We ran ωB97X-D3(BJ) on gaseous CF2=CFCH=CH2⁺ (doublet, cation of: 1,1,2-trifluoro-1,3-butadiene) and found that its Hirshfeld fragment charge q(CH2) is 0.32 e, its Hirshfeld fragment charge q(CH) is 0.10 e, its min. Hirshfeld charge, single C atom (no C–H bond) is 0.12 e, its most positive Hirshfeld partial charge on any carbon atom not bound to hydrogen is 0.30 e, its least positive Hirshfeld charge at a single F center is 0.03 e and its highest Hirshfeld charge on any F atom is 0.07 e.
We ran r2SCAN on HfO2 with the monoclinic P21/c structure and 12.5% cationic substitution by Ce (coherent with the (111) plane of the polar phase at 0% biaxial strain, in its own most stable orientation, one SQS supercell (Hf28Ce4O64)) (remark: not checked against measurements; the monoclinic phase is strongly distorted) and found that its shortest axis of the pseudocubic unit cell is 5.102 Å, its bpc (apc ≤ bpc ≤ cpc) is 5.217 Å and its longest pseudocubic axis is 5.436 Å.